Simulation summary

According to PBEsol on HSE06 geometries, a defect pair of an Y-for-Al substitution and a B-for-Al substitution (Y_Al–B_Al) in 2H-aluminum nitride (charge +1, spin 1/2, about Cs symmetry, nucleus: Al with 4 N at 1.87 to 1.94 Å, 1.94 Å from the atom with the most spin) has a quadrupole coupling constant CQ(²⁷Al) of 5.86 MHz and a ∫(ρ↑ − ρ↓) dV over the atom's Voronoi cell of 0.002 electrons.
At the DD-PBE0 level, H in an interstitial position in amorphous In-Ga-Sn-Zn oxide (In:Ga:Sn:Zn = 2:1:1:2) (145-atom supercell, sample 4, EF at the CBM, referenced to ½H2) (remark: a learned potential made the glass; the activation energy is too high, to judge by measurements on In-Ga-Zn oxides) shows a sum of the lowest formation energy and the long-range migration barrier, charge +1 of 0.40 eV.
At the DD-r2SCAN level, a Mg-for-Zr substitution (Mg_Zr) in monoclinic zirconia (spin state with total moment 1 μB for defect charge -1 and 0 μB for defect charge -2) (remark: one charge is never the lowest (negative U); the host also self-traps holes; such values missed their lab check) shows a vertical absorption energy for exciting a valence band electron to the defect at charge -1 of 2.97 eV.
According to transition-state theory on r2SCAN+rVV10, the reaction Si-Si + CH3OH → Si-OCH3 + H-Si of one molecule with one Si-Si bond in hydrogenated amorphous silicon, with 10% H (modelled as H12Si108) (at one 2.29 Å bond picked as typical, with the attacked Si bonded to 2 H and 2 Si, and the leaving Si to 4 Si at angles of 101°, 103° and 132° to the bond) (remark: not checked against measurements; a learned potential made the glass; other bonds change too; the highest of 2 saddles; the attacked bond doesn't fully break; a higher saddle may lie on the way; no tunnelling or back reaction) has a log10 of the attempt frequency in s⁻¹ at 25 °C, including the zero-point energy factor of 15.9, a decadic logarithm of the rate coefficient in s⁻¹ for a molecule in the site neighbouring the bond at 400 °C of 1.4, a log10 of the attempt frequency in s⁻¹ at 400 °C, including the zero-point energy factor of 14.3, a decadic logarithm of the rate coefficient in s⁻¹ for a molecule in the site neighbouring the bond at 900 °C of 6.4 and a log10 of the attempt frequency in s⁻¹ at 900 °C, including the zero-point energy factor of 13.9.
At the RPBE on rescaled rev-vdW-DF2 geometries level, a single substitutional Ag impurity in the surface plane of Mo(100) (remark: the same calculation in rev-vdW-DF2 missed its lab check on pure metals) shows a substitution energy of Ag for Mo relative to bulk Ag and bulk Mo of -0.63 eV and a solute segregation energy (zero at the corresponding site 4.6 Å deep, negative where this site is more stable) of -2.75 eV.
According to harmonic transition-state theory on rev-vdW-DF2, the elementary step Co(CO)3(NO)* → Co(CO)2(NO)* + CO* on CoAl(110) (Al/Co termination) precovered with 2.2 CH3CH(CH2)CH3 per nm² (in-plane cell area 0.91 nm²) (remark: this method missed its lab check on clean surfaces' barriers; any barrier to entering the layer is left out; the saddle is mainly another motion than the bond's breaking; may be too fast, as any rise to the separated fragments isn't counted) has a log10 of the reactive sticking probability at 300 °C, assuming no blocking by the layer of 0.0.
At the RPBE on r2SCAN geometries level, vacancy-mediated Ga diffusion in cubic titanium nitride (Fm-3m) (substitutional on the N site, paired with V_N) (remark: the same calculation in r2SCAN missed its lab check) shows a Q at fixed vacancy concentration of 2.52 eV.
At the PBEsol on r2SCAN geometries level, an Y-for-Co substitution (Y_Co) in cubic cobalt disilicide (Fm-3m) (remark: not checked against measurements) shows a defect formation energy of dissolved Y, chemical potentials fixed by bulk Y and bulk Co of 4.06 eV.